Calculated properties

1. Pt2ZnGe2 in P-3m1, at 2 GPa: PBEsol volume per atom 16.4 Å³ per atom